Calculated properties

RPBE on r2SCAN geometries run on RhSi (Pnma), Mg on Rh's site (remark: not checked against measurements) finished: solution energy of Mg relative to bulk Mg and bulk Rh = 1.94 eV
r2SCAN+rVV10 run on single Y atom on unsupported 1H-phase MoSe2 monolayer with a Mo vacancy and three of the Se atoms bonded to it also missing, cut from the upper face, as adsorbed, bottom-side approach (remark: this method missed its lab check) finished: Δz from the sheet mid-plane (positive upward) = -1.62 Å
HSE06 on r2SCAN geometries run on a-InGaZnO (In:Ga:Zn = 2:3:1), O atom (bonded to 3 In and 1 Ga; 2.85 Å from the defect) at an O vacancy holding one H (charge -1; as H on metal; the missing O was bonded to 2 In and 2 Ga; nearest metals In at 1.6 Å, In at 2.1 Å, Ga at 2.2 Å, Ga at 2.3 Å and Zn at 3.4 Å) (remark: such values missed their lab check; a learned potential made the glass; metals trap two of the electrons, and in HSE06 such forms are almost never as stable as charge +1) finished: ¹⁷O QCC (C_Q) = 1.54 MHz
PBE0-D3(BJ)//ωB97X-D3(BJ) run on gas-phase complex formed between HfF4 and (CH3)2NNH2 before protolysis releases HF and leaves Hf(CH3N(CH3)NH)F3, total electron spin 0 (remark: not checked against measurements) finished: enthalpy relative to the separated reactants at 298 K = -106.8 kJ mol⁻¹
harmonic transition-state theory on optB88-vdW//rev-vdW-DF2 run on RhO(CHD)(ad) → RhO(ad) + CHD(ad) on rhodium (211), chd: 1,3-cyclohexadiene (remark: the same calculation in rev-vdW-DF2 missed its lab check on barriers; an adsorbate's ring lies on the surface, and has nearly left its metal; the barrier may be too low, as DFT didn't follow the whole path) finished: log10 of the forward rate constant in s⁻¹ at 200 °C = 11.0, log10 of the forward rate constant in s⁻¹ at 300 °C = 11.2, log10 of the forward rate constant in s⁻¹ at 400 °C = 11.4
LAK on r2SCAN geometries run on a-InZnO (In:Zn = 1:3), In atom (bonded to 6 O at 2.10 to 2.52 Å), non-defective cell, melt-quench realization 5 (remark: such values missed their lab check, which had only other elements; a learned potential made the glass) finished: ¹¹⁵In quadrupolar coupling constant C_Q = 114 MHz
PBEsol ΔSCF on r2SCAN+rVV10 geometries run on hydroxylated anatase TiO2(001), with 4.7 terminal OH per nm², surface Ti atom (bonded to 4 O, and to 2 N of the adsorbate; 1.4 Å below the adsorbate-free surface's top heavy atom) beside the adsorbed product of the step OH* + N2H4 → NHNH2* + H2O, coverage 0.78 per nm² (remark: the real surface's full reconstruction is left out; the product may have lower forms; less sure for a transition metal in a compound) finished: Ti 2p3/2 core-level shift with respect to the substrate line = -0.60 eV
r2SCAN on r2SCAN+rVV10 geometries run on aminated m-HfO2(001) with 3.8 bridging NH2/nm² and 3.8 bridging OH/nm², F atom (bonded to 2 Hf of the surface) of reacted HF (split into F (on Hf) and H (on N)), surface coverage 0.95 nm⁻² (remark: the surface is metastable, as it has a lower form; other products may be lower) finished: Bader atomic charge q(F) in the electronic ground state = -0.77 e, final-state partial charge on F from Bader analysis, including the charge of the core hole = -0.01 e, Bader electrons gained by the adsorbate upon core-hole creation (overestimates the charge transfer) = 0.25
PBEsol on HSE06 geometries run on tetragonal STO, iridium-for-titanium substitution (IrTi), charge +1, spin 1, about C1 symmetry, nucleus: Ti with 6 O at 1.86 to 2.11 Å, 3.99 Å from the atom with the most spin, mean of 2 alike (remark: not checked against measurements; some of the distortion may be the host's own) finished: nuclear quadrupole coupling constant C_Q of ⁴⁷Ti = 17.3 MHz
r2SCAN on HSE06 geometries run on 4H-silicon carbide, platinum-for-silicon substitution (PtSi), 4H polytype, charge -1, spin 3/2, on the hexagonal site of Si, about C3v symmetry, nucleus: C with 4 Si at 1.87 to 1.89 Å, 4.77 Å from the atom with the most spin, mean of 9 alike (remark: in a test radical the isotropic part was over 25% off the all-electron value) finished: isotropic ¹³C hyperfine coupling constant = 6.75 MHz, anisotropic ¹³C HFC A_aniso (A∥ = A_iso + 2A_aniso) = 1.09 MHz
a collision-limit estimate on PBE0-D3(BJ) run on gas-phase reaction MgCp(NMe2) → MgCp + NMe2 (remark: not checked against measurements) finished: maximum possible log10 k∞ at 200 °C, k∞ in s⁻¹ = -10.8, maximum possible log10 k∞ at 300 °C, k∞ in s⁻¹ = -5.7, maximum possible log10 k∞ at 400 °C, k∞ in s⁻¹ = -2.2
PBEsol on r2SCAN geometries run on ZrSi2 (zirconium disilicide) (Cmcm), Ga in solid solution, chemical potentials bounded by the elemental phases or spontaneous vacancy formation, competing compounds not considered (remark: the same calculation in r2SCAN missed its lab check) finished: equilibrium E_a for Si-vacancy-assisted diffusion from the ground-state site, Zr-rich = 1.29 eV, equilibrium activation energy Q for diffusion via Si vacancies in the Si-rich limit, measured from its lowest-energy site = 2.43 eV
DFT-PBEsol run on WC (P-6m2), WC-type structure, under a constant hydrostatic tension of 2 GPa, in shear on (0001) along [1-100], other stresses relaxed, stress and strain counted from the hydrostatic state finished: true shear stress at a shear strain of 1.4% = 4.42 GPa, true shear stress at a shear strain of 3.5% = 11.0 GPa, true shear stress at a shear strain of 7% = 21.3 GPa, true shear stress at a shear strain of 10.5% = 30.1 GPa, true shear stress at a shear strain of 12.2% = 33.4 GPa, true shear stress at a shear strain of 14% = 35.6 GPa
RPBE//rev-vdW-DF2 run on 1,5-COD on Ir(100), cod: 1,5-cyclooctadiene (remark: the same calculation in rev-vdW-DF2 missed its lab check) finished: chemisorption or physisorption energy (negative if bound) = -0.82 eV, formation energy w.r.t. CH4(g) + H2(g) = 8.48 eV
HISS run on an As vacancy near the interface of pseudomorphic In0.5Ga0.5As on InP(001), 9.6 Å into the In0.5Ga0.5As from interface 2, at a site bonded to 2 Ga + 2 In, Fermi level at the VBM of In0.5Ga0.5As, against grey As (remark: one site in one model; the defect moves or rebonds away from this site; not converged with the cell's size; not checked against measurements) finished: formation energy of the -3 charge state = 6.80 eV
DFT-r2SCAN run on glassy Ga2O3, O atom (bonded to 3 Ga; 3.96 Å from the defect) at an O vacancy holding one H (charge +1; as H on metal; the missing O was bonded to 3 Ga; nearest metals Ga at 2.0 Å, Ga at 2.0 Å, Ga at 2.2 Å, Ga at 3.1 Å and Ga at 3.3 Å) (remark: not checked against measurements; a learned potential made the glass; without the cell's charged background, about 0.2 eV higher per unit of positive charge; with the core hole its sign may differ) finished: O 1s binding energy shift without final-state effects, relative to the O average in the defect-free film = 0.29 eV, initial-state O 1s core-level binding energy shift relative to the same atom in the defect-free structure = 0.10 eV